DFT results

A freestanding sheet of rhombohedral SnHfO3 (R-3, rhombohedral) (2-layer) was studied in HSE06@PBE, where its electron affinity (EA) equals 2.10 eV. A freestanding sheet of triclinic As2S3 (P-1, triclinic) (2-layer) was studied in PBE+D3(BJ), where its electron affinity (EA) equals 3.61 eV. A freestanding sheet of rhombohedral PbBrI (R3m, rhombohedral) (3-layer) was studied in DFT-LDA (remark: doubtful), where its electron affinity (EA) equals 3.90 eV. Within r2SCAN+D3(BJ), a freestanding sheet of monoclinic TiSn3S7Se (Cm, monoclinic) (1-layer slab) is found to have an electron affinity (EA) of 5.96 eV. a rhombohedral Ga2NAs(11-20) slab (R3m, rhombohedral) (5.4 Å thick) was studied in DFT (r2SCAN), where its electron affinity (EA) equals 4.52 eV. a trigonal Si5C(11-20) slab (P3m1, trigonal) (3.6 Å thick) was studied in PW91, where its electron affinity (EA) equals 4.45 eV. When AlAs (F-43m) is measured, the electron affinity is 3.5 eV (approximate value). Within r2SCAN+D3(BJ), an AlAs(1 1 0) slab (4.0 Å thick) is found to have an electron affinity (EA) of 3.63 eV. Within HSEsol, a neutral P vacancy in a sheet of FePS3 (calculated in a cell of 30 atoms) is found to have an electron affinity (EA) of 4.40 eV. a trigonal MgZnSSe(11-20) slab (P3m1, trigonal) (4.0 Å thick) was studied in DFT (PBE), where its electron affinity (EA) equals 3.27 eV. Within r2SCAN+D3(BJ), a freestanding sheet of monoclinic Sn3S2Se4 (C2/m, monoclinic) (2-layer) is found to have an electron affinity (EA) of 5.24 eV. Within PBE+D3(BJ), a freestanding sheet of monoclinic Bi3SbS3Te3 (Pm, monoclinic) (1-layer slab) (remark: doubtful) is found to have an electron affinity (EA) of 4.74 eV. A sheet of GeBiSbTe4 (R3m) (1 layer) was studied in optB88-vdW (remark: doubtful), where its electron affinity (EA) equals 4.51 eV.